DFT results

Cs3KP2O6F2 in Pmn21
functional: LAK
remark: doubtful: it includes the strain energy of another functional's geometry
mixing energy relative to K$_2$PO$_3$F and Cs$_2$PO$_3$F in the Pnma structure: 6.458 meV atom⁻¹